DFT results

When a near-interface O vacancy complexed with 2 F atoms at GeO2/Ge(001) (0.4 Å into the amorphous GeO2 from interface 1) is calculated with HSE (remark: one site in one model; not checked against measurements), the binding energy (positive if bound) relative to 2 separate atoms of interstitial F 4.5 Å into the amorphous GeO2 (Fermi level at the VBM of Ge) is 3.16 eV, the binding energy (positive if bound) relative to 2 separate atoms of interstitial F 4.5 Å into the amorphous GeO2 (Fermi level at mid-gap of Ge) is 2.50 eV and the binding energy (positive if bound) relative to 2 separate atoms of interstitial F 4.5 Å into the amorphous GeO2 (Fermi level at the CBM of Ge) is 1.83 eV.